Crystal	Case	Functional	Remark	Width of a shear domain wall (Frenkel-Kontorova model) [nm]
AcBbA BcCaB → AcBbA CaAbC sliding pathway of bilayer α-In2Se3 with its four-coordinate sides face to face	under a normal load of 1 GPa, stacking sequence read from the bottom, uppercase = anion	LDA	the same calculation in r2SCAN+rVV10 missed its lab check; a layer's own planes slip at some shifts, so it may keep its form only by symmetry	2.62